DFT-r2SCAN gives Al$_2$Ta$_3$ in P4/mbm, No. 127 a volume of 16.8 Å³/atom.